Computed values

adsorbate-free Al (111) facet, surface Al atom (bonded to 9 Al, and to C of the adsorbate; 0.1 Å above the adsorbate-free surface's top heavy atom) beside the adsorbed product of the step W(CO)6 → W(CO)5* + CO*, surface coverage 0.91 nm⁻²
functional: r²SCAN on r²SCAN+rVV10 geometries
remark: the product may have lower forms
Bader charge of Al (ground state): 0.61 e
Bader charge of Al (with the core hole, counting its charge): -0.72 e

wurtzite AlN in P63mc, B on Al's site next to S on N's site, charge -1, atom: Al with 3 N at 1.86 to 1.87 Å and 1 S at 2.17 Å, 2.2 Å from the defect
functional: r²SCAN
Bader charge of Al (ground state): 2.37 e
change in the Bader charge of Al (from the perfect crystal): -0.03 e

hydroxylated α-Al2O3(1-102), with 4.1 terminal OH and 4.1 bridging OH per nm², surface Al atom (bonded to 5 O, and to C of the adsorbate; 1.4 Å below the adsorbate-free surface's top heavy atom) beside reacted AlMe3 (split into C2H6Al (on Al and O) and CH3 (on Al)), coverage 0.82 per nm²
functional: r²SCAN on r²SCAN+rVV10 geometries
remark: other products may be lower
Bader charge of Al (ground state): 2.46 e
Bader charge of Al (with the core hole, counting its charge): 2.76 e